β-Si₃N₄(0001) with 6.0 NH₂/nm² and 6.0 NH/nm², band of the Hf-N stretch of NH2 bonded to Hf (mixed with the rock of NH2 bonded to Hf and Si; one mode per cell) at the reacting site after the step N-HfCl3* + NH3 → N-HfCl2(NH2)* + HCl (earlier: HfCl4 binds at N-H and loses Cl as HCl), computational cell 1.5 nm² in area / r2SCAN+rVV10 (remark: the product may have lower forms) / mean internuclear distance r of the bonds taking part in the stretch 2.108 Å / bond-projected interatomic force constant in Cartesian coordinates 11.5 eV/Å²
clean Cu₂O(111), C atom (bonded to 3 H and Si; one of 3 alike) of intact adsorbed SiMe3Cl, 0.81 nm⁻² coverage / r2SCAN ΔSCF on r2SCAN+rVV10 geometries (remark: its lab check passed, but had no case like this; another termination may be more stable; the surface is metastable, as it has a lower form; includes a rearrangement of the slab; at best metastable, as a reacted form is lower) / BE(C 1s) relative to E_vac of the surface prior to adsorption (single-line experimental calibration) 289.79 eV
P-4m2 phase of Si₃Ge with carbon substituted for 0.521% of its silicon atoms (1.9×10²⁰ dopants per cm³), ordered alloy, supercell with periodic neutral dopants, site neighbouring 4 Si, lattice constants from r2SCAN for the undoped host, -42m site, no spin-orbit / LAK on r2SCAN geometries (remark: not checked against measurements; another form is close in energy, and other methods may prefer it) / conduction band velocity renormalization v/v_undoped at the nominal Fermi level for one electron per dopant (corrected for Brillouin-zone folding) 1.01 / Bloch spectral weight of the unfolded CB where E_F would lie if each dopant donated one electron 99 % / C character of the conduction band at the Fermi level corresponding to one electron per dopant 0.1 % / replaced-atom character of the undoped conduction band at the energy corresponding to a filling of one electron per dopant 0.3 %
Rh(EtCp)(CO)2 adsorbed on Rh(111) precovered with 5.7 NH per nm², slab area 1.57 × 10⁻¹⁴ cm² per cell / optB88-vdW//rev-vdW-DF2 (remark: the same calculation in rev-vdW-DF2 missed its lab check on clean surfaces; it may split as it lands) / weakening of adsorption relative to the clean surface (positive if weaker) 0.88 eV
lone Zn ad-atom on W(211) / GGA-PBEsol / adatom–W bond length (shortest) at the lowest-barrier diffusion transition state 2.64 Å / Δz from the clean surface's topmost atom, at the saddle point of the hop with the lowest activation energy 1.41 Å / Bader charge in the transition state (TS) of the easiest hop -0.02 e / magnitude of the Hirshfeld atomic spin population N↑ − N↓ of the adatom at the easiest hop's saddle point 0.00 μ_B
argutite (GeO₂), Cd(Ge), total spin moment of 2 μB in the 0 charge state and 1 μB in the -1 charge state / DD-r2SCAN / acceptor ionization energy (0/−) 1.21 eV / E_CBM - E(0/−) 3.79 eV
amorphous GeS2, one NH3 molecule, at one cell's lowest site, centred 2.55 Å from the nearest atom of the undisturbed glass, closest contact N to Ge 2.00 Å / PBE0-D3(BJ) on r2SCAN+rVV10 geometries (remark: not checked against measurements; a learned potential made the glass) / ΔE_sol (free gas → dissolved state, negative if exothermic) -2.04 eV
Mg substituting for W at the (211) twin boundary in C11b WSi2, one solute atom per 0.85 nm² / r²SCAN (remark: not checked against measurements) / Rice-Wang ΔW_sep per solute, most favorable free-surface site on either side of the fracture (< 0 embrittling) -2.04 eV / change in ideal work of separation per area, solute in its most stable free-surface site on either side -0.38 J m⁻² / ΔE_seg,surf vs substitutional site in bulk WSi₂, most stable site on either fracture surface, negative if bound -3.18 eV